First-principles data

wurtzite (B4) ZnO with a bare (10-10) surface, surface Zn atom (bonded to 2 O, and to 2 Cl of the adsorbate; 1.3 Å above the adsorbate-free surface's top heavy atom) beside the adsorbed product of the step TiCl3* → TiCl2* + Cl* (earlier: TiCl4 dissociates at its bond to Cl), adsorbed at an areal density of 0.75/nm² by PBEsol ΔSCF on r2SCAN+rVV10 geometries (remark: its lab check passed, but had no case like this; its calibration, in a metal, may not carry over; the product may have lower forms) → Zn 2p3/2 core ionization energy (relative to the vacuum level of the surface with no adsorbate, calibrated using one experimental peak) 1027.63 eV